Computed values

Calculations on AlGa2S3 [Cm] with DFT (LDA) (remark: doubtful: it includes the strain energy of another functional's geometry) yield a mixing enthalpy with respect to C2/m GaS and C2/m AlS of -8.061 meV atom⁻¹.